optB88-vdW//rev-vdW-DF2 gives SiH₂OC(CH₃)(CHC(CH₃)(O))* → SiHOC(CH₃)(CHC(CH₃)(O))* + H* on Rh(211) (remark: not checked against measurements; a bond is so stretched that an adsorbate may be little more than its pieces) a reaction energy (each species adsorbed separately) of -0.57 eV. optB88-vdW//r²SCAN+rVV10 gives tetrakis(dimethylamido)hafnium adsorbed on a full inhibitor layer of acetylacetone (enol) (bound by Hacac + OH* → C5H7O2* + H2O; 2.8 per nm²) on (0001) surface of wurtzite CoO bearing 5.7 bridging OH groups per square nanometre, representing cobalt native oxide (in-plane cell area 1.40 nm²) (remark: not checked against measurements; this method nearly closes the oxide's gap) a molecular adsorption energy (negative if bound) of -0.94 eV. DFT-r2SCAN predicts that hcp-Ru STGB (101̄1)[12̄10] with O solute (solute on the Ru site 1.2 Å away from the interface plane, boundary area of 0.66 nm² per solute atom) (remark: this method missed its lab check; the solute relaxes over 1 Å off that site) has a segregation energy from an interstitial site in bulk Ru (negative if bound) of 0.09 eV. a collision-limit estimate on r²SCAN-D4//PBE0-D3(BJ) predicts that the gas-phase reaction MoF5(OtBu) → MoF5 + OtBu (remark: not checked against measurements) has a log10 of an upper bound on the high-pressure rate constant in s⁻¹ (200 °C) of -14.2, a log10 of an upper bound on the high-pressure rate constant in s⁻¹ (300 °C) of -8.3 and a log10 of an upper bound on the high-pressure rate constant in s⁻¹ (400 °C) of -4.2.